When AmVP₂O₈ [C2/m, #12] is calculated with r²SCAN+U, the mh* (⊥ bc plane) is 9.0 m₀, the hole effective mass along b is 19 m₀ and the hole effective mass along the c axis is 31 m₀.
We ran r²SCAN+U shifted to the HSE06 gap on CoCaF₅ [P2₁/c, #14] and found that its n(589 nm) at 6° from c is 1.51, its index of refraction at 589 nm approximately perpendicular to the bc-plane is 1.55 and its index of refraction for b-polarized light (589 nm) is 1.56.
When ZnFe₅Ta₄ [P4/mmm, #123] is calculated with r2SCAN meta-GGA, the N(EF) is 0.51 per eV per atom.
When the 193Ir Mössbauer resonance in IrMgLaSi₂ [I4̄m2, #119] is calculated with r2SCAN meta-GGA, the Ir isomer shift δ (vs. Ir metal) is -0.09 mm/s.
We ran r2SCAN meta-GGA on L21 MnRh₂Si and found that its Rh local moment is 0.56 μB and its Mn local moment is 3.82 μB.
When natrochalcite Cu₂NaH₃S₂O₁₀ is calculated with r2SCAN meta-GGA, the E_hull is 0.0 meV per atom, the cohesive energy (E_coh) is 4.12 eV per atom and the crystallographic density Dx is 3.52 g/cc. Experimentally, it has a density of 3.48 g/cm³ (natrochalcite).
When Co₆ScSi₆ [P6/mmm, #191] is calculated with r2SCAN meta-GGA, the shear modulus μ is 145 GPa, the Young's modulus is 353 GPa, the Poisson's coefficient ν is 0.22, the crystallographic density Dx is 6.20 g/cc, the incompressibility K is 210 GPa and the Ranganathan–Ostoja-Starzewski anisotropy index is 0.23.
When Nd6N3S4Br [Pnma] is calculated with r²SCAN shifted to the HSE06 gap, the refractive index along the a axis at 589 nm is 2.64, the index of refraction for b-polarized light (589 nm) is 2.62 and the refractive index for 589 nm light polarised parallel to the c-axis is 2.69.
When Ga₄Rh₂Ru [I4/mmm, #139] is calculated with r2SCAN meta-GGA, the unscreened free-carrier plasma energy ħω_p is 4.37 eV, the smallest principal Drude plasma energy ħω_p is 3.93 eV, the lowest plasmon energy ħω_pl is 18.43 eV, the total solar absorptance of an opaque surface is 42 %, the T_lum (film thickness 10 nm) is 23 % and the width of the hyperbolic region is 0.00 eV.
We ran HSE06 hybrid DFT on Cu₄Ca₃Ba₂TlO₁₁ [Pmm2, #25] and found that its maximum magnitude of the atomic-sphere moment μ(Cu) is 0.61 μB.
When In₂CaSe₄ [I422, #97] is calculated with r2SCAN meta-GGA, the r2SCAN Eg w/o SOC is 2.05 eV.
We ran r2SCAN meta-GGA on CuNiMg₄ [P6₂22, #180] and found that its Re εr at 633 nm wavelength is -19 and its ε2 at 633 nm is 21.